First-principles data

Within AM05, ordered ZnS₀.₅Te₀.₅ [C2, no. 5] is found to have a volume of 24.1 Å³/atom.